- Ga$_3$B$_{17}$N$_{18}$ (space group Amm2), wavelength: 589: DFT-HSE06 589 nm refractive index calculated with the HSE06 hybrid functional 1.69, Δn at 589 nm (HSE06 bands) 0.277
- ScGaO3 (space group P63cm), wavelength: 589: DFT-HSE06 589 nm refractive index calculated with the HSE06 hybrid functional 1.94, Δn at 589 nm (HSE06 bands) 0.018